Computed values

compound, system, functional, remark, "segregation energy at the most stable site, relative to a substitutional site in bulk NiSi2 (negative = favorable segregation) [eV]"
Sb substituting for Si at the Σ11 (113)[1-10] symmetric tilt grain boundary in fluorite NiSi2, one solute atom per 0.72 nm², RPBE, not checked against measurements, -1.55